Calculations on PtZr on an a-HfO2 substrate with r2SCAN meta-GGA (remark: a learned potential made the glass) yield a vacuum work function of the separated metal slab of 3.50 eV and an unrelaxed Wad of 3.10 J/m². Calculations on BeNb on amorphous ZrO2 with r2SCAN meta-GGA (remark: a learned potential made the glass) yield a vacuum work function of the separated metal slab of 3.91 eV and an unrelaxed Wad of 3.31 J/m². With r2SCAN meta-GGA, we obtain for Os3Ta on an a-Al2O3 substrate (remark: a learned potential made the glass) a vacuum work function of the separated metal slab of 4.33 eV and an unrelaxed Wad of 2.58 J/m². With r2SCAN meta-GGA, we obtain for BeGa on amorphous Al2O3 (remark: a learned potential made the glass) a vacuum work function of the separated metal slab of 4.22 eV and an unrelaxed Wad of 1.60 J/m². With r2SCAN meta-GGA, we obtain for In3Sn on an a-Al2O3 substrate (remark: a learned potential made the glass) a vacuum work function of the separated metal slab of 3.96 eV and an unrelaxed Wad of 0.442 J/m². Calculations on TcSi3 on amorphous HfO2 with r2SCAN meta-GGA (remark: a learned potential made the glass) yield a vacuum work function of the separated metal slab of 4.73 eV and an unrelaxed Wad of 1.80 J/m². With r2SCAN meta-GGA, we obtain for Mo3Pt on an a-ZrO2 substrate (remark: a learned potential made the glass) a vacuum work function of the separated metal slab of 4.17 eV and an unrelaxed Wad of 2.71 J/m². With r2SCAN meta-GGA, we obtain for Ti on an a-HfSiO4 substrate (remark: a learned potential made the glass) a vacuum work function of the separated metal slab of 3.51 eV and an unrelaxed Wad of 3.52 J/m². With r2SCAN meta-GGA, we obtain for Ba3Co on an a-HfO2 substrate (remark: a learned potential made the glass) a vacuum work function of the separated metal slab of 2.37 eV. With r2SCAN meta-GGA, we obtain for Sr3Fe on an a-ZrO2 substrate (remark: a learned potential made the glass) a vacuum work function of the separated metal slab of 2.69 eV. Calculations on BaRu on an a-Al2O3 substrate with r2SCAN meta-GGA (remark: a learned potential made the glass) yield a vacuum work function of the separated metal slab of 2.24 eV and an unrelaxed Wad of 1.72 J/m². Calculations on Sr3Pd on an a-Al2O3 substrate with r2SCAN meta-GGA (remark: a learned potential made the glass) yield a vacuum work function of the separated metal slab of 2.55 eV. Calculations on RhTi on an a-Al2O3 substrate with r2SCAN meta-GGA (remark: a learned potential made the glass) yield a vacuum work function of the separated metal slab of 3.75 eV and an unrelaxed Wad of 2.61 J/m². With r2SCAN meta-GGA, we obtain for Lu on an a-HfO2 substrate (remark: a learned potential made the glass) a vacuum work function of the separated metal slab of 3.12 eV and an unrelaxed Wad of 4.31 J/m². With r2SCAN meta-GGA, we obtain for IrTl on amorphous Al2O3 (remark: a learned potential made the glass) a vacuum work function of the separated metal slab of 3.61 eV and an unrelaxed Wad of 0.354 J/m². With r2SCAN meta-GGA, we obtain for MgTa on amorphous HfO2 (remark: a learned potential made the glass) a vacuum work function of the separated metal slab of 3.41 eV and an unrelaxed Wad of 1.94 J/m².